Simulation summary

Q: What does HSE06 ΔSCF on r2SCAN+rVV10 geometries give for a C atom (bonded to 3 H and C; one of 2 alike) of intact adsorbed AlMe2(OiPr) on Si(100)-(2×1) with one OH and one H coadsorbed on each dimer in a non-alternating arrangement along the row (coverage 0.85 per nm²) (remark: not checked against measurements)?
A: The C 1s core-level shift with respect to C bound to 3 H and one C in gas-phase dimethylaluminum isopropoxide (DMAI) is -1.31 eV.

Task: estimate the LAK on r2SCAN geometries result for an O atom (bonded to 2 In, 1 Ga and 1 Zn; 3.23 Å from the defect) at an O vacancy holding one H (charge -1; as H on metal; the missing O was bonded to 1 In, 1 Ga and 2 Zn; nearest metals Ga at 1.5 Å, In at 1.9 Å, Zn at 2.2 Å, In at 3.0 Å and In at 3.6 Å) in amorphous In-Ga-Zn-O (In:Ga:Zn = 2:1:2) (remark: such values missed their lab check; a learned potential made the glass; metals trap two of the electrons, and in HSE06 such forms are almost never as stable as charge +1).
Answer: ¹⁷O quadrupolar coupling constant C_Q 2.96 MHz

Q: What does a collision-limit estimate on PBE0-D3(BJ) give for the gas-phase reaction HfF4(OMe2) → HfF4 + Me2O (remark: not checked against measurements)?
A: The log10 of the upper-bound first-order rate constant (s⁻¹) in the high-pressure limit at 200 °C is 8.8, the log10 of the upper-bound first-order rate constant (s⁻¹) in the high-pressure limit at 300 °C is 10.3 and the log10 of the upper-bound first-order rate constant (s⁻¹) in the high-pressure limit at 400 °C is 11.3.

Task: estimate the r2SCAN + T-matrix and Boltzmann transport result for interstitial O in BN (F-43m) (charge +1, 1 unpaired electron, no free-carrier scattering, 1e20 defects/cm³) (remark: this method missed its lab check on dopants that give free carriers; the defect's scattering is probably a little low; leaves out scattering by the defect's spin or reorientation).
Answer: relative decrease in lattice thermal conductivity κ_L at 300 K 46 % and excess thermal resistivity at 300 K 1.0 m K/kW

Task: estimate the scalar-relativistic PBE0 result for a pair of neutral As and Lu atoms in vacuum (lowest electronic state found, classical scattering by the repulsive part of the potential, by centre-of-mass energy) (remark: not checked against measurements).
Answer: momentum-transfer cross section at 100 eV 4.64 Å², momentum-transfer cross section at 300 eV 2.96 Å², momentum-transfer cross section at 1000 eV 1.67 Å² and momentum-transfer cross section at 3000 eV 0.936 Å²

Task: estimate the LAK on r2SCAN geometries result for an In atom (bonded to 5 O; 2.88 Å from the defect) at an O vacancy holding one H (charge -1; as H on metal; the missing O was bonded to 1 In, 1 Ga and 1 Zn; nearest metals Ga at 1.4 Å, In at 1.8 Å, Zn at 2.2 Å, In at 3.2 Å and Zn at 3.3 Å) in amorphous In-Ga-Zn-O (In:Ga:Zn = 4:2:3) (remark: such values missed their lab check, which had only other elements; a learned potential made the glass; it may ionize in a larger cell; metals trap two of the electrons, and in HSE06 such forms are almost never as stable as charge +1).
Answer: QCC C_Q for In-115 -110 MHz

Task: estimate the ωB97M-V/C-PCM//B3LYP-D4 result for the reaction in which HF cleaves the B–O bond of the borosilicate glass model fragment B(OH)2-OSi(OH)3 in an aqueous medium (3 further explicit waters, etchant at 1 mol/L, associative path) (remark: this method missed its lab check).
Answer: Gibbs energy change ΔG for forming the prereaction complex from the separated reactants at 25 °C 16.7 kJ mol⁻¹, free energy of TS1 (B–F formation with H transfer) relative to the isolated reactants at 25 °C 50.1 kJ mol⁻¹, Gibbs free energy at 25 °C of adduct intermediate Int1 referenced to the infinitely separated reactants 27.5 kJ mol⁻¹, G_rel of intermediate 2 (adduct, 25 °C, reference: reactants at infinite separation) 29.8 kJ mol⁻¹, Gibbs free energy of TS3 (B-O bond cleavage) relative to the separated reactants at 25 °C 35.4 kJ mol⁻¹ and Gibbs energy ΔG of the post-reactive complex relative to the reactants at infinite separation (25 °C) 16.6 kJ mol⁻¹

Task: estimate the LDA result for perovskite SrHfO3:Mg,La (1 Mg_Hf + 2 La_Sr per 8 f.u.) (lowest arrangement found, stress-free, space group P1, pseudocubic axes a ≤ b ≤ c) (remark: the same calculation in r2SCAN+rVV10 missed its lab check).
Answer: soft phonon frequency for polarization along a 140 1/cm, frequency of the soft mode polarized along b 151 1/cm, soft-mode frequency along the c axis 232 1/cm, fractional soft-mode contribution to ε_ion along a 0.11, soft-mode fraction of the ionic dielectric constant along b 0.11 and soft-mode fraction of the ionic dielectric tensor component ε_ion,cc 0.08

Q: What does r2SCAN+rVV10 give for an isolated slab with 6 metal-atom layers built from bulk P42/nmc HfO2 in the (110) orientation (indexed on a 3.6 × 3.6 × 5.2 Å cell, at -3% biaxial strain, bare) (remark: not checked against measurements; it may have no barrier to the lower form; only metastable)?
A: The γ_surf (mean of both faces, relative to the equally strained crystal) is 2.06 J m⁻², the energy difference ΔE relative to the undeformed monoclinic (P21/c) bulk crystal is 749.2 meV per cation, the ΔE above the lowest-energy configuration found for the same film is 126 meV per cation and the absolute vacuum-level difference between the two surfaces is 0.00 eV.

Task: estimate the r2SCAN-D4//PBE0-D3(BJ) result for the gas-phase reaction SiH2Me2 + H2O → SiHMe2(OH) + H2.
Answer: reaction enthalpy change, ΔH_rxn (298 K) -91.0 kJ mol⁻¹

Q: What does optB88-vdW//rev-vdW-DF2 give for Ta(CH3OH)(NH) adsorbed on N-terminated ε-TaN(10-11) (remark: the same calculation in rev-vdW-DF2 missed its lab check)?
A: The E_f [Ta(s)/CH4(g)/H2O(g)/NH3(g)/H2(g) references] is -0.94 eV.

Q: What does r2SCAN with HSE06 band edges give for Mo in an interstitial position (Mo_{i}) in alpha-aluminum trifluoride (#167) (remark: a lower state may be missing; less sure for a partly filled d or f shell; the host's gap may be too narrow)?
A: The ε(+/0) − E_v is 7.42 eV, the E_c − ε(+/0) is 3.09 eV, the ε(0/-) − E_v is 8.68 eV, the E_c − ε(0/-) is 1.84 eV, the ε(-/2-) − E_v is 10.20 eV and the E_c − ε(-/2-) is 0.31 eV.